According to the study of a defect in DD-RSH-CAM (with r2SCAN+rVV10's lattice and size correction), an I vacancy defect in Na2ZrI6 (R-3) has a distance of the deepest charge transition level from the closer band edge, calculated with DD-RSH-CAM of 1.10 eV and a DD-RSH-CAM donor ionisation energy E_CBM − ED of the anion vacancy of 1.10 eV.

According to the study of a defect in DD-RSH-CAM (with r2SCAN+rVV10's lattice and size correction), Br vacancy in TbBr3 (P63/mmc) (remark: 4f levels left out) has a distance of the deepest charge transition level from the closer band edge, calculated with DD-RSH-CAM of 0.58 eV and a DD-RSH-CAM donor ionisation energy E_CBM − ED of the anion vacancy of 0.58 eV.

According to the study of a defect in DD-RSH-CAM (with r2SCAN's lattice and size correction), a Ga interstitial defect in Mg2C (Fm-3m) has a distance of the deepest charge transition level from the closer band edge, calculated with DD-RSH-CAM of 0.67 eV.

At the a hydrogen-like model (on r2SCAN's band mass) level, interstitial H in Hg5O4Cl2 (Ibam) (remark: a hydrogen-like estimate) shows a distance of the deepest charge transition level from the closer band edge, calculated with DD-RSH-CAM of 0.01 eV and an interstitial H donor level below the CBM (DD-RSH-CAM) of 0.01 eV.